Calculated properties

We ran rev-vdW-DF2//r²SCAN+rVV10 on the reaction [C2H3O2]* + Hf(NEtMe)4 → NEtMe* + [C2H3O2]Hf(NEtMe)3 (Hf(NEtMe)4 = tetrakis(ethylmethylamido)hafnium) at a full inhibitor layer of acetic acid (bound by AcOH + OH* → C2H3O2* + H2O; 3.4 per nm²) on amorphous SiO2 surface with an OH density of 4.1 nm⁻² (1.45 nm² cell) (remark: not checked against measurements; an unconfirmed saddle; one patch of a glass that a learned potential made; the slab has a lower form) and found that its transition-state energy (relative to the separated reactants) is -0.07 eV and its activation barrier (from the adsorbed state) is 0.79 eV.

We ran HSE06 on Pca2₁ Hf0.5Zr0.5O2 with 6.25% Sm on cation sites, compensated by vacancies on 1.56% of O sites (stress-free, one quasi-random Hf15Zr15Sm2O63 cell) (remark: not checked against measurements) and found that its Hill bulk modulus is 203 GPa and its Hill shear modulus is 102 GPa.

We ran ωB97M-V/SMD//B3LYP-D4 with 12 explicit outer waters and a learned potential's vibrations on the aqueous conversion of [Bi(NH3)4(H2O)4]³⁺ (dodecahedral, singlet) to [Bi(NH3)4(H2O)2]³⁺ (octahedral, singlet) (balanced by liquid water) (remark: not checked against measurements; unsure by about 10 kJ/mol) and found that its standard Gibbs energy change at 25 °C is 16.0 kJ/mol.

We ran RPBE ΔSCF on r²SCAN+rVV10 geometries on a Cl atom (bonded to 3 Ru of the surface; one of 3 alike) of reacted PCl3 (split into P (on Ru) and 3 × Cl (on Ru)) on clean Ru(0001) surface (coverage 0.99 per nm²) (remark: not checked against measurements; other products may be lower) and found that its core-level Cl 2p3/2 binding-energy shift (relative to Cl bonded to P in gaseous PCl3, after adding the adsorbate-free surface's work function) is -2.55 eV.